Simulation summary

rev-vdW-DF2 run on atomic H adsorbed on Mo(321) precovered with 2.4 acac per nm², 1.67 nm² cell, acac: acetylacetonate (remark: this method missed its lab check on clean surfaces) finished: formation energy referenced to gas-phase H2 = -0.76 eV
optB88-vdW//rev-vdW-DF2 run on reaction ScCp3(g) + 5/4 SiH3Cl(g) → ScSi(s) + 3 CpH(g) + 1/4 SiHCl3(g) + 1/2 HCl(g) (remark: this method missed its lab check, putting depositions too far uphill) finished: reaction energy (electronic) = 1.95 eV, reaction free energy at 200 °C with each gas at 1 bar = 0.90 eV, reaction free energy at 300 °C with each gas at 1 bar = 0.66 eV, reaction free energy at 400 °C with each gas at 1 bar = 0.44 eV
r2SCAN meta-GGA run on Mg at the Σ13 (510)[001] symmetric tilt grain boundary in fcc Al, one solute atom per 1.22 nm² (remark: this method missed its lab check) finished: solute binding energy at the most stable site relative to a substitutional site in bulk Al, negative if bound = -0.62 eV
RPBE//r2SCAN+rVV10 run on otherwise clean InP(110) surface, reaction CH3* + H* → CH4(g) (recombinative desorption) at two bonded surface atoms (In-CH3 and P-H), lateral cell area of 1.47 nm² (remark: not checked against measurements) finished: reaction energy with products at infinite separation = -0.51 eV, energy change of reaction up to the adsorbed products = -0.39 eV, E_des (product) = -0.13 eV
rev-vdW-DF2 run on reaction Ru(hfac)2(CO)2* → Ru(hfac)2(CO)* + CO* on Ru(0001) precovered with 15.7 Zn per nm², 1.59 nm² cell, hfac: hexafluoroacetylacetonate (remark: this method missed its lab check on clean surfaces' barriers; it binds differently on the clean surface) finished: transition-state energy relative to that on the clean surface, both referenced to the gas phase = 4.34 eV
r2SCAN on HSE06 geometries run on c-Si, Zn_Si–Na_i center, charge 0, spin 1/2, about Cs symmetry, nucleus: Si with 4 Si at 2.35 to 2.36 Å, 3.75 Å from the atom with the most spin, mean of 2 alike (remark: probably depends on the cell's size) finished: Voronoi spin population of the atom = 0.033 electrons
optB88-vdW//rev-vdW-DF2 run on reaction Ni(iPr-amd)2* → Ni(CH3CH(CH3)NC(CH2)NCH(CH3)CH3)(iPr-amd)* + H* on Ni/Si-terminated NiSi(111) precovered with 1.3 N(CH3)2 per nm², 1.54 nm² cell, iPr-amd: N,N'-diisopropylacetamidinate (remark: the same calculation in rev-vdW-DF2 missed its lab check on clean surfaces' barriers) finished: energy of the activated complex relative to the reactant in the gas phase = -2.07 eV, transition-state energy relative to that on the clean surface, both referenced to the gas phase = 0.52 eV
HSE06 hybrid DFT run on 4H-SiC, B_C–P_Si center, 4H polytype, charge +1, spin 1/2, on the quasi-cubic site of C and the quasi-cubic site of Si, about C1 symmetry, nucleus: P with 3 C at 1.82 Å and 1 B at 1.87 Å, part of the defect, 1.87 Å from the atom with the most spin (remark: the isotropic part lacks core polarization) finished: ³¹P Fermi contact hyperfine constant = -43.8 MHz, ³¹P dipolar HFC A_dip (A∥ = A_iso + 2A_dip) = -1.34 MHz
r2SCAN meta-GGA run on ordered Hf0.5Zr0.5O2 [Pc], Al_Zr–Ga_Hf center, polar orthorhombic phase, alternating Hf/Zr (001) layers, charge state -2 finished: net Bader charge of one oxygen atom located 0.9 Å from the centre of the defect = -1.43 e, net Bader charge of one oxygen atom located 1.9 Å from the centre of the defect = -1.39 e, net Bader charge of one oxygen atom located 2.4 Å from the centre of the defect = -1.31 e, net Bader charge of one oxygen atom located 2.6 Å from the centre of the defect = -1.33 e, net Bader charge of one oxygen atom located 2.7 Å from the centre of the defect = -1.42 e, O QTAIM charge (single atom, 2.9 Å from the defect centre, lower-valued of 2 site types there) = -1.42 e
PBEsol on r2SCAN geometries run on TaSi2 [P6_222], Ga_Ta defect (remark: not checked against measurements) finished: defect formation energy of dissolved Ga, chemical potentials fixed by bulk Ga and bulk Ta = 4.08 eV
RPBE run on Sn segregated to the coincidence interface between Mo(110) and body-centered cubic Ta(110), solute coverage 1 atom per 0.63 nm², 9:8 coincidence cell, 19.5° rotation, Ta strained 1.1% and 1.1% (remark: the same calculation in r2SCAN missed its lab check; an idealized interface, with no sites tried inside the Ta; an atom of the conductor has entered the other material) finished: Rice-Wang change in work of separation per solute atom, solute on the Mo fracture surface (negative if embrittling) = -2.76 eV
ωB97M-V//ωB97X-D3(BJ) run on product-side complex on the gas-phase ligand-exchange pathway from RuH2Cl2 + AlH3 to RuH3Cl + AlH2Cl, triplet electronic state (remark: not checked against measurements) finished: enthalpy minus the summed enthalpies of the isolated reactants, all at 298 K = -183.8 kJ mol⁻¹
HSE06 hybrid DFT run on V_O + N near the interface of a-Hf0.5Zr0.5O2 on a-SiO2, at a depth of 1.2 Å in amorphous Hf0.5Zr0.5O2 from interface 1 (remark: one site in one model; this method missed its lab check) finished: isotropic hyperfine coupling constant A_iso of the 14N nucleus with the most spin density, charge state 0 = 20.1 MHz
DFT (PBEsol) run on β-phase Si3N4 (0001) surface with areal densities of 6.0 NH2/nm² and 6.0 NH/nm², band of the wag of NH2 bonded to Hf and Si (mixed with the rock of NH2 bonded to Si; the 3rd highest in wavenumber of 4 such; one mode per cell) at the reacting site after the step N-H* + HfBr4 → N-HfBr3* + HBr, A_cell = 1.5 nm² (remark: not checked against measurements; the product may have lower forms) finished: IR band intensity per simulation cell (electric field along the surface normal) = 55 km/mol
HSE06 hybrid DFT run on α-quartz SiO2 [P3_221], Hf_Si–Mg_Si center, lowest formation energy configuration for each q (remark: the pair may not be bound; not checked against measurements) finished: P_min (q = -2, EF at VBM), lowest principal value of the elastic dipole tensor Pij (P > 0 for expansion) = -0.5 eV, middle eigenvalue of the elastic dipole tensor, charge state -2, EF at the valence band maximum (positive for lattice expansion) = 6.4 eV, largest eigenvalue of the defect force-dipole tensor at charge -2, with the Fermi level at the valence band edge (positive when the defect expands the lattice) = 16.0 eV
optB88-vdW//rev-vdW-DF2 run on H2O adsorbed on Ir(211) precovered with 1.6 hfac per nm², 1.82 nm² cell, hfac: hexafluoroacetylacetonate (remark: the same calculation in rev-vdW-DF2 missed its lab check on clean surfaces) finished: chemisorption or physisorption energy (negative if bound) = -1.03 eV
ωB97M-V/SMD//B3LYP-D4 run on the first transition state in the aqueous cleavage of the Si-N bond of Si(OH)3-NHSi(NH2)3 (a cluster model of silicon nitride) by H3PO4, 3 further explicit waters, etchant at 1 mol/L, associative path; at this point: Si-O forms finished: WBI(Si–N_leaving) = 0.54, IAO atomic charge at the Si centre = 1.88 e, IAO partial charge of the leaving nitrogen atom = -0.96 e, Si-O Wiberg bond order (forming bond) = 0.25
HSE06 on r2SCAN geometries run on non-crystalline In-Ga oxide of metal composition In:Ga = 1:2, O atom (bonded to 1 In and 3 Ga at 1.90 to 2.54 Å), quenched sample no. 6, free of defects (remark: such values missed their lab check; a learned potential made the glass) finished: ¹⁷O quadrupole coupling constant (C_Q) = 2.90 MHz
harmonic transition-state theory on optB88-vdW//rev-vdW-DF2 run on NiCl2* → NiCl* + Cl* on H-precovered, Si-terminated NiSi2(111) (7.8 H/nm²), lateral cell area: 1.15 nm² (remark: the same calculation in rev-vdW-DF2 missed its lab check on clean surfaces' barriers; the layer rearranges into a higher form than its reference, and a lower one may exist; it may split as it lands) finished: decadic logarithm of the forward rate coefficient in s⁻¹ at 200 °C = 7.0, decadic logarithm of the forward rate coefficient in s⁻¹ at 300 °C = 7.9, decadic logarithm of the forward rate coefficient in s⁻¹ at 400 °C = 8.6
r2SCAN meta-GGA run on zinc blende AlAs, Si_Al–Si_Al center, charge 0, Cs symmetry, local vibrational mode: the 6th highest of 6 found about its light atoms, in a phonon gap (remark: the defect has a further local mode, which wasn't calculated) finished: mode kinetic energy fraction on the defect Si with the longer nearest-neighbor Si–As distance = 0.53, fractional contribution to the mode's kinetic energy from the largest contributor of 3 arsenic atoms 2.40 Å from the defect's silicon = 0.10, mode kinetic energy fraction on As at 2.40 Å from the defect Si atom (2nd highest value among 3 such neighbors) = 0.09, KE(As)/KE(mode) for As at 2.40 Å from defect Si (3rd highest ratio of 3 such atoms) = 0.08, fraction of the mode's kinetic energy on a nearby As atom = 0.02, angle between the displacement and a ⟨111⟩ direction for the defect Si farther from its nearest As = 1 °
r2SCAN meta-GGA run on cubic Y2O3, carbon hopping between interstitial positions, path: the lowest for long-range travel along one line, charge -2 (remark: a rival form or path lies close; not checked against measurements) finished: activation volume for migration (positive when the barrier increases with pressure) = -2.0 Å3, dE_m/dε for in-plane biaxial strain, (001) plane (ε > 0 in tension, min. over orientations) = 8 meV/%, maximum ∂Em/∂ε_biax over orientations, (001) plane, tensile strain positive = 38 meV/%, smallest signed change in migration barrier per unit tensile strain over all orientations, uniaxial stress along [110] = -101 meV/%, upper limit over orientations of the slope of hopping barrier versus tensile strain, uniaxial loading along [110] = 107 meV/%
r2SCAN meta-GGA run on one sulfur atom introduced into the amorphous W2N structure, ensemble average over cells (remark: not checked against measurements; a site's energy may be too low, if the glass itself settled; a cell of the glass isn't fully settled; a most stable site has a host atom moved to another place, and a lower one may have been missed; the glass itself settled at a site, which makes this unsure; a learned potential made the glass) finished: zero-point correction to the solution energy at the most stable site (from triplet S2 gas) = 0.05 eV
r2SCAN-D4//rev-vdW-DF2 run on sublimation 1/2 Mg2(C9H21Si2)4(s) → MgC18H42Si4(g) (C9H21Si2 has SMILES C[Si](C)(C)C=C[CH-][Si](C)(C)C), molecular crystal, P21, Z = 2 (primitive cell) (remark: the same calculation in rev-vdW-DF2 missed its lab check on differences between like compounds) finished: E_sub (no ZPE or thermal corrections) = 141.0 kJ mol⁻¹, ΔH_subl at 298 K (est., static energy less 2RT) = 136.0 kJ mol⁻¹
ωB97M-V//ωB97X-D3(BJ) run on the gas-phase dissociative ionization e⁻ + Pt(CO)2(thf) → Pt(CO)2⁺ + THF + 2 e⁻, thf: tetrahydrofuran (remark: not checked against measurements; far from the other functionals) finished: thermochemical threshold at 0 K = 8.99 eV
RPBE//r2SCAN+rVV10 run on Ta(110) with 7.3 F per nm² on its terrace, etch step *TaF3 + *F → TaF4(g) (the Ta is an adatom, and takes F from the terrace), 1.23 nm² cell (remark: not checked against measurements) finished: forward activation energy, relative to the initial state (IS) = 0.10 eV, reverse activation barrier relative to the adsorbed products = 0.32 eV
r2SCAN on r2SCAN+rVV10 geometries run on Y2Si2O7 (amorphous), one Ne atom, at one cell's bottleneck, in a ring of 3 Y, 1 Si and 4 O atoms, centred 1.74 Å from the nearest atom of the undisturbed glass, closest contact Ne to O 2.27 Å (remark: not checked against measurements; a learned potential made the glass; bonds of the glass change) finished: activation energy for permeation, from the gas phase to the top of the easiest path through the glass = 1.67 eV, diffusion barrier (highest point on the lowest-barrier path through the glass, relative to the lowest-energy site) = 1.54 eV
r2SCAN+rVV10 run on (100) surface of LiF, ligand transfer F* + TiBr4 → Br* + TiFBr3, which hands Br to a top Li atom (originally bonded to 5 F), A = 1.18 nm² per surface cell finished: d_Br-Li (new bond, product) = 2.55 angstrom
DFT (PBEsol) run on RuAl [Pm-3m], kink in the [1-11]-directed step bounding the (110) terrace, unreconstructed vicinal (10 7 -2), kink separation 12.0 Å, terrace width 8.9 Å, kink Al excess of +0.5 atoms relative to crystal and terraces, Al atom of coordination 9 (neighbours within 3.09 Å) finished: z − z_bulk (z along the outward normal of the vicinal surface) = -0.08 angstrom, average relative bond-length change Δd/d_bulk = -0.7 %
HSE06 + a hydrogenic model with r2SCAN's band mass run on ordered In0.75Al0.25As [P-43m], Pb_In defect, ordered phase of the alloy (remark: spin-orbit coupling matters here, and is left out; this method missed its lab check) finished: (+/0) charge transition level above the VBM = 1.04 eV, (+/0) charge transition level below the CBM = 0.00 eV
r2SCAN+rVV10 run on silicon-rich a-SiN:H ([H] = 13 at.%, cell composition Si52N56H16), one He atom, at one cell's bottleneck, in a ring of 4 Si and 4 N atoms, centred 1.87 Å from the nearest atom of the undisturbed glass, closest contact He to N 2.01 Å (remark: the glass is a bond-switching model) finished: jump length across the barrier = 6.4 angstrom, maximum net displacement of a glass atom in the jump over the barrier = 0.1 angstrom, hopping barrier for that one jump from its shallower minimum, using coarser settings = 1.88 eV, single-hop migration barrier from the deeper site (coarser settings) = 2.08 eV
optB88-vdW//rev-vdW-DF2 run on CH3CC adsorbed on Hf/N-terminated HfN(100) (remark: the same calculation in rev-vdW-DF2 missed its lab check) finished: formation energy referenced to gas-phase CH4 and H2 = 3.35 eV
DD-r2SCAN run on anatase TiO2 [I41/amd], Cu on Ti's site, net spin 4 μB at charge +1 and 3 μB at charge 0 (remark: the same atoms are lower as another defect) finished: ΔQ (+1/0) = 2.51 amu^½ Å, max. atomic displacement, +1/0 = 0.20 angstrom